DFT results

## h-BN (P63/mmc), vacancy of B, at the measured lattice, charge 0, spin 1/2, about C2v symmetry
r²SCAN on HSE06 geometries results
remark: may be spin-contaminated
net spin on all the B atoms: 0.01 electrons
net spin on all the N atoms: 0.99 electrons